First-principles data

orthorhombic Ag2HgSiS4 in Pmn21 by PET-OMat-S (machine-learned potential) -> atomic volume 23 Å³/atom
PtNiCu2 in P4mm by HSE06 -> average DOS within approximately ±0.4 eV of the Fermi level 0.332 states/eV per atom
hexagonal V4N2PAs in P-6m2, (11-20) slab, 6.0 Å film by PBEsol -> average DOS within approximately ±0.2 eV of the Fermi level 1.008 states/eV per atom
tetragonal TiCrAl6 in P4/mmm, neutral Cr vacancy, 32-atom cell, from the pure elements by PBEsol -> defect formation enthalpy ΔHf 1.0 eV
SrAuSbSe3 in P21/m, neutral Sb vacancy, 24-atom cell by r2SCAN -> average outward displacement of the defect's nearest neighbors 0.023 Å, greatest distance moved by any host atom 0.285 Å
orthorhombic Be3HgTe2S2 in Cmm2 by HSE06 -> average nearest-neighbor distance around S (CN = 4) 2.292 Å
tetragonal Pd2Si in P4/nmm by PBEsol -> elastic stiffness c33 359.1 GPa, elastic stiffness c44 51.19 GPa, Poisson's ratio (Voigt–Reuss–Hill average) 0.359, polycrystalline longitudinal sound velocity 5.384 km s⁻¹, transverse sound velocity vt of the polycrystalline aggregate 2.526 km s⁻¹, elastic Debye temperature θD 348.5 K; vs expt.: Pd2Si (P-62m): Debye temperature 337 K (calorimetric, low-temperature specific heat)
Mo in Im-3m, Sr substituting for Mo, 1.85% Sr by r2SCAN -> average DOS within approximately ±0.4 eV of the Fermi level 0.600 states/eV per atom
V11Ir in Immm, (001) surface, 12.5 Å film by HSE06 -> average DOS within approximately ±0.2 eV of the Fermi level 0.788 states/eV per atom
rhombohedral IrCo2NiAl4 in R-3m, Zn at the Al position (next to 6 Al, 4 Co, 3 Ir and 1 Ni), 1 in 16 by PBEsol -> substitution energy 1.2 eV
orthorhombic Sc4MoAl3 in Fmmm by AM05 (remark: doubtful: the average over energy may be far from the value at the Fermi level itself, and can even change the other way) -> average DOS within approximately ±0.4 eV of the Fermi level 0.691 states/eV per atom
Ti3B4 in Immm, (010) surface, 8.1 Å film by PBEsol -> average DOS within approximately ±0.2 eV of the Fermi level 0.643 states/eV per atom
LaYAgAl in P4mm, (110) surface, 5.0 Å film by LDA -> workfunction 3.2 eV
CoGaGe, slab cut parallel to the (110) plane, about 10 Å thick (on the ordered crystal's own axes), with Ni for the outermost Co by LDA -> workfunction 4.9 eV
hexagonal Sc2InSe in P63/mmc, (11-20) slab, 7.3 Å film by BEEF-vdW (remark: doubtful: it includes the strain energy of another functional's geometry) -> surface energy 0.9 J/m2
hexagonal Nb3SnS6 in P6322, Ta at the Nb position (site 2 of 2), 1 in 12 by LDA -> average DOS within approximately ±0.4 eV of the Fermi level 0.341 states/eV per atom